DFT results

formula; space group; theory; E_f [eV per atom]
tetragonal Ca1 F4 La2 O2; No. 139; r2SCAN+rVV10; -4.2